Computed values

KVW3O12 (P1), treated as non-magnetic | r2SCAN meta-GGA | formation energy per atom -2.37 eV/atom
TiAl4 (I4/m) | r2SCAN meta-GGA | formation energy per atom -0.23 eV/atom
1T-ZrS2 (P-3m1) | r2SCAN meta-GGA | formation energy per atom -1.79 eV/atom; vs lab value: formation enthalpy -577.39 kJ/mol, or -1.9948 eV/atom (α, 298 K)
NaSr2ReO6 (P21/c) | r2SCAN meta-GGA | formation energy per atom -2.53 eV/atom
CaLaMg2 (P4/mmm) | r2SCAN meta-GGA | formation energy per atom -0.09 eV/atom
K2TaNbO6 (Pm) | r2SCAN meta-GGA | formation energy per atom -2.85 eV/atom
LiGa2 (Imma) | r2SCAN meta-GGA | formation energy per atom -0.27 eV/atom
Rb2(IO3)(NO3) (Cm) | r²SCAN+rVV10 | formation energy per atom -1.07 eV/atom
Cs9Mo6Re5O40 (P1) | r2SCAN meta-GGA | formation energy per atom -2.12 eV/atom
Cu2Nb8O21 (C2/m) | r²SCAN+rVV10 | formation energy per atom -2.70 eV/atom
tetragonal rutile SnO2 | r²SCAN+rVV10 | formation energy per atom -1.95 eV/atom; vs lab value: formation enthalpy -580.7 kJ/mol (tetragonal, 298 K)
BaIrSb (P213) | r2SCAN meta-GGA | formation energy per atom -0.78 eV/atom
MgGa2P4 (I-42m) | r²SCAN+rVV10 | formation energy per atom -0.23 eV/atom
SrAuAs (P63/mmc) | r2SCAN meta-GGA | formation energy per atom -1.06 eV/atom
RuIrB4 (Pmm2) | r2SCAN meta-GGA | formation energy per atom -0.20 eV/atom
K2(BF4)(HF2) (R3m) | r²SCAN+rVV10 | formation energy per atom -2.89 eV/atom
NaLiS (P4/nmm) | vdW-DF3-opt2 | formation energy per atom -1.30 eV/atom
Hf3Tc3GaGe2 (P-62m) | r2SCAN meta-GGA | formation energy per atom -0.68 eV/atom
BaCaAs2 (P-62m) | r²SCAN+rVV10 | formation energy per atom -1.26 eV/atom
SrPt2Sn2 (C2/m) | r2SCAN meta-GGA | formation energy per atom -0.81 eV/atom
AgNbO3 (R-3) | r2SCAN meta-GGA | formation energy per atom -2.08 eV/atom
delta-AlO(OH) (Pmn21) | r²SCAN+D4 | formation energy per atom -2.52 eV/atom; vs lab value: Al2O3(H2O) (phase not stated): formation enthalpy -471 kcal/mol, or -2.55 eV/atom (298 K)
NaBF4 (Pnma) | r2SCAN meta-GGA | formation energy per atom -3.17 eV/atom; vs lab value: NaBF4 (Cmcm): formation enthalpy -1844.7 kJ/mol (298 K)
Na2ZnSiS4 (I-4) | DFT (PBEsol) | formation energy per atom -0.96 eV/atom
MoGeSi (P4/nmm) | r2SCAN meta-GGA | formation energy per atom -0.31 eV/atom
AgCd4P3 (I-4m2) | r2SCAN meta-GGA | formation energy per atom -0.02 eV/atom
Mg2ZnGa2 (P4/mbm) | r2SCAN meta-GGA | formation energy per atom -0.11 eV/atom
CaHg2Cl4 (P21/c) | r²SCAN+rVV10 | formation energy per atom -1.54 eV/atom
Be(OH)F (Cc) | r2SCAN meta-GGA | formation energy per atom -2.46 eV/atom
Nb3Te4 (Pm-3m) | DFT (PBEsol) | formation energy per atom 0.11 eV/atom
BaPd2Sb2 (P4/nmm) | r2SCAN meta-GGA | formation energy per atom -0.87 eV/atom
PdPb2 (Fm-3m) | r2SCAN meta-GGA | formation energy per atom -0.20 eV/atom